First-principles data

With r2SCAN+rVV10, we obtain for ordered Hf0.2Zr0.4Ti0.4N (Immm, #71) (remark: doubtful: it includes the strain energy of another functional's geometry) an energy of mixing from HfZr4N5 and HfTi4N5 in the Immm structure of 34.79 meV/atom.